Computed values

ZrAl2MgN4 in #7 was studied in AFQMC on cohesion (with the RPA's size correction), where its cohesive energy by AFQMC equals 5.78 eV per atom and its share of the cohesive energy that comes from correlation equals 37 %. Within AFQMC on cohesion (with the RPA's size correction), gamma-Si3N4 is found to have a cohesive energy by AFQMC of 5.97 eV per atom and a share of the cohesive energy that comes from correlation of 41 %. Measurements on Si3N4 (α, P31c) find a cohesive energy of 3993.2 kJ/mol. Ba2NaKS3 in #160 was studied in AFQMC on cohesion (with the RPA's size correction), where its cohesive energy by AFQMC equals 3.99 eV per atom and its share of the cohesive energy that comes from correlation equals 30 %. Within AFQMC on cohesion (with the RPA's size correction), ordered K0.5Li0.5O in #12 is found to have a cohesive energy by AFQMC of 3.40 eV per atom and a share of the cohesive energy that comes from correlation of 50 %. Within AFQMC on cohesion (with the RPA's size correction), BiAgTeSe in #160 is found to have a cohesive energy by AFQMC of 2.85 eV per atom and a share of the cohesive energy that comes from correlation of 75 %. MgZr(BO3)2 in C2/c was studied in AFQMC on cohesion (with the RPA's size correction), where its cohesive energy by AFQMC equals 6.68 eV per atom and its share of the cohesive energy that comes from correlation equals 29 %. AlIn2AsSe3 in #8 was studied in AFQMC on cohesion (with the RPA's size correction), where its cohesive energy by AFQMC equals 3.48 eV per atom and its share of the cohesive energy that comes from correlation equals 43 %. Within AFQMC on cohesion (with the RPA's size correction), Mg2SrSb2 in #164 is found to have a cohesive energy by AFQMC of 3.03 eV per atom and a share of the cohesive energy that comes from correlation of 42 %. monoclinic AlGaO3 in #12 was studied in AFQMC on cohesion (with the RPA's size correction), where its cohesive energy by AFQMC equals 5.70 eV per atom and its share of the cohesive energy that comes from correlation equals 33 %. AgAsO3 in #148 was studied in AFQMC on cohesion (with the RPA's size correction), where its cohesive energy by AFQMC equals 3.88 eV per atom and its share of the cohesive energy that comes from correlation equals 59 %. AlNaTe2 in #122 was studied in AFQMC on cohesion (with the RPA's size correction), where its cohesive energy by AFQMC equals 3.19 eV per atom and its share of the cohesive energy that comes from correlation equals 37 %. MoCaRa2O6 in #225 was studied in AFQMC on cohesion (with the RPA's size correction), where its cohesive energy by AFQMC equals 5.66 eV per atom and its share of the cohesive energy that comes from correlation equals 46 %.